Calculations on Ir self-diffusion along the Σ3 (111)[1-10] symmetric tilt grain boundary in fcc Ir with RPBE (remark: the same calculation in r2SCAN missed its lab check) yield an Ir vacancy migration energy along [1-10] of 2.09 eV, an Ir vacancy migration energy along [11-2] of 2.09 eV, an E<sub>m</sub>^SIA along [1-10] for Ir of 0.18 eV and an E<sub>m</sub>^SIA along [11-2] for Ir of 0.18 eV. Calculations on a silicon dangling bond back-bonded to one oxygen and two germanium atoms near the interface of HfO<sub>2</sub>/SiO<sub>2</sub> on Si<sub>0.75</sub>Ge<sub>0.25</sub>(001) biaxially strained to match silicon (0.4 Å into the Si0.75Ge0.25 from interface 4, the lower (001) face of Si0.75Ge0.25 against SiO2, total charge 0, reaction: Si-H + HF → Si-F + H2) with RPBE (remark: one path at one site in one model; the products have a lower arrangement; not checked against measurements) yield a final-state energy relative to the isolated neutral passivated site and gas-phase HF of -0.86 eV. Calculations on Al in place of one Ru atom in the top plane of the Ru(0001) surface with BEEF-vdW on rescaled rev-vdW-DF2 geometries (remark: the same calculation in rev-vdW-DF2 missed its lab check on pure metals) yield a substitution energy of Al for Ru relative to bulk Al and bulk Ru of -1.64 eV and an energy of segregation from the corresponding site 4.2 Å deep to this site (negative if favorable) of -0.97 eV. With HISS, we obtain for an O vacancy with one H inside, in amorphous InZnO (cation ratio In:Zn = 2:1) (n = 18 electron-trap sites, E<sub>F</sub> = E<sub>CBM</sub>) (remark: a learned potential made the glass; not checked against measurements) a percentage of sites whose stable charge state is +1 of 100 %. Calculations on the reaction O-H* + MoO2Cl2 → O-MoO2Cl* + HCl at a full inhibitor layer of butyltrihydroxysilane (bound by Si(nBu)(OH)3 + H* → SiC4H11O2* + H2O; 2.8 per nm²) on amorphous SiO2 with 4.1 OH per nm² (1.45 nm² cell, gas at 10 Pa) with transition-state theory on ωB97M-V//r2SCAN+rVV10 (remark: not checked against measurements; an unconfirmed saddle; one patch of a glass that a learned potential made; the separated products may be too high; the slab has a lower form; with estimated vibrations) yield a lg(r<sub>net</sub> / s⁻¹) per site, competing pathways excluded, T = 250 °C of -3.5, a lg(r<sub>net</sub> / s⁻¹) per site, competing pathways excluded, T = 400 °C of -2.9 and a lg(r<sub>net</sub> / s⁻¹) per site, competing pathways excluded, T = 550 °C of -2.5. With DFT (PBEsol), we obtain for the band of the antisymmetric Si-N stretch of NH bonded to two Si (mixed with the bend of NH bonded to two Si; motion of the slab's own bonds; 9 modes per cell) on β-Si3N4(0001) with 6.0 Cl and 6.0 NH per nm² (cell covering 1.5 square nanometres) an average length of the stretching bonds of 1.699 Å. Calculations on a Ga atom (bonded to 4 O; 3.20 Å from the defect) at an O vacancy holding one H (charge -1; as H on metal; the missing O was bonded to 1 In, 1 Ga and 1 Zn; nearest metals Zn at 1.6 Å, Ga at 2.0 Å, In at 2.5 Å, Ga at 3.2 Å and Zn at 3.7 Å) in amorphous InGaZnO4 of low density (4.75 g/cm³) with r2SCAN meta-GGA (remark: not checked against measurements; a learned potential made the glass; metals trap two of the electrons, and in HSE06 such forms are almost never as stable as charge +1; without the cell's charged background, about 0.2 eV higher per unit of positive charge; with the core hole its sign may differ) yield a Ga 1s binding energy shift in the initial-state approximation, relative to the Ga mean in the pristine film of 0.06 eV and a Ga 1s binding energy shift without final-state effects, relative to the same atom in the absence of the defect of -0.41 eV. With transition-state theory on PBEsol with r2SCAN+rVV10's prefactor, we obtain for a single adatom of Cu on Mo(110) with one quarter of its top-layer sites taken by Ga (remark: not checked against measurements; the added element's arrangement is assumed; the prefactor is assumed, and may be tenfold off) a rate per path of the adatom exchange mechanism with a surface-layer atom at 25 °C of 0.00056 s⁻¹, a rate per path of the adatom exchange mechanism with a surface-layer atom at 100 °C of 0.68 s⁻¹, a rate per path of the adatom exchange mechanism with a surface-layer atom at 250 °C of 2200 s⁻¹ and a rate per path of the adatom exchange mechanism with a surface-layer atom at 400 °C of 200000 s⁻¹. With r2SCAN+rVV10, we obtain for a free-standing ZrO<sub>2</sub> slab (parent phase: monoclinic P21/c, orientation: (-101), cation layers: 8) (equilibrium in-plane lattice, per-area values based on the as-cut area, adsorbate-free) (remark: not checked against measurements) a specific surface energy (mean of both faces) of 1.6 J m⁻², an energy difference E − E<sub>m</sub> (m: bulk monoclinic P21/c phase) of 444.5 meV per cation and an abs(E<sub>vac</sub>(top face) − E<sub>vac</sub>(bottom face)) of 0.01 eV. Calculations on a pair made of a nitrogen substitutional on oxygen and a nitrogen substitutional on oxygen in alpha-alumina (charge +2, spin 1, about C1 symmetry, nucleus: Al with 5 O at 1.83 to 1.98 Å and 1 N at 2.12 Å, 2.9 Å from the atom with the most spin) with r2SCAN on HSE06 geometries yield a quadrupole coupling constant C<sub>Q</sub>(²⁷Al) of 4.71 MHz and a site spin magnetisation (Voronoi-cell integration) of 0.033 electrons. Calculations on the aqueous cleavage of the Si-H bond of SiH2F-H by OH⁻ (3 further explicit waters, etchant at 1 mol/L, associative path) with ωB97M-V/C-PCM//B3LYP-D4 (remark: this method missed its lab check; no saddle was found, so a constrained structure stands in for it; in ωB97M-V/SMD it lies below a neighboring minimum, so is no barrier from that side) yield a Gibbs energy of activation for TS1 measured from the separated reactants (Si-O formation and H transfer, 25 °C) of 33.3 kJ mol⁻¹. With optB86b-vdW, we obtain for a 3-layer stack of H-MoTe2 in AbA BcB CaC stacking (stacking sequence read from the bottom up, capital letters denote anions) (remark: not checked against measurements) a VB edge position relative to E<sub>vac</sub> on the upper side of -5.031 eV and an E<sub>CBM</sub> w.r.t. the vacuum above the top surface of -4.122 eV. Calculations on cubic copper (Cu) (space group Fm-3m) (uniaxial tension along [111] superimposed on a constant hydrostatic pressure of 4 GPa, other stress components relaxed, stress and strain relative to the hydrostatic state) with r2SCAN meta-GGA (remark: past the first instability in r2SCAN) yield an enthalpy per atom at 22.5% tensile strain relative to zero strain of 279.2 meV/atom, an enthalpy per atom at 25% tensile strain relative to zero strain of 324.4 meV/atom, an enthalpy per atom at 27.5% tensile strain relative to zero strain of 369.0 meV/atom and an enthalpy per atom at 30% tensile strain relative to zero strain of 412.5 meV/atom. Calculations on the aqueous conversion of [Cd(H2O)7]²⁺ (capped trigonal prismatic, singlet) to [Cd(H2O)5]²⁺ (trigonal bipyramidal, singlet) (H₂O(l) used to balance the equation) with r2SCAN-D4/SMD//B3LYP-D4 with no outer waters (remark: not checked against measurements) yield a Gibbs energy change under standard-state conditions at 25 °C of 17.3 kJ mol⁻¹. Calculations on an isolated Cu adatom on one Pt layer pseudomorphic with W(110) with RPBE (remark: the same calculation in r2SCAN+rVV10 missed its lab check on metal adatoms; the added element's arrangement is assumed) yield an atomic adsorption energy with respect to the isolated atom (negative means binding) of -2.516 eV. Calculations on the second transition state in the aqueous cleavage of the Si-H bond of Si(OH)3-H by OH⁻ (3 further explicit waters, etchant at 1 mol/L, associative path; at this point: Si-H breaks) with B3LYP-D4/C-PCM yield a Si–H distance to the leaving group of 2.223 Å and an imaginary frequency magnitude of 388 cm⁻¹.